First-principles data

DFT (PBEsol) gives fluorite-type SrCl2 (Fm-3m) (-2% isotropic strain within the (001) plane) a directionally averaged hole effective mass (harmonic mean) of 0.955 mₑ, an E(ε) − E(0) of 5.908 meV/atom and an average of the two in-plane principal stresses (tension taken as positive) of -1.747 GPa.

r²SCAN+D3(BJ) predicts that Al3As2Sb (I-4m2) has a directionally averaged hole effective mass (harmonic mean) of 0.243 mₑ.

DFT (PBEsol) predicts that GaAl3AsSb3 (Cm) has a directionally averaged hole effective mass (harmonic mean) of 0.127 mₑ.

DFT (PBE) predicts that tetragonal PbPdF4 (I4/mcm) (remark: doubtful) has a directionally averaged hole effective mass (harmonic mean) of 4.157 mₑ.

DFT (PBE) gives orthorhombic HfGe3O8 (Immm) a directionally averaged hole effective mass (harmonic mean) of 1.583 mₑ.

DFT (PBE) gives rhombohedral Li2TaNbO6 (R3) a directionally averaged hole effective mass (harmonic mean) of 1.905 mₑ.

DFT (PBEsol) gives monoclinic BaSrTi2O6 (Pm) (-1.2% isotropic strain within the (001) plane) a directionally averaged hole effective mass (harmonic mean) of 1.318 mₑ.

DFT-LDA gives monoclinic GaSc2BN4 (Pm) a directionally averaged hole effective mass (harmonic mean) of 1.101 mₑ.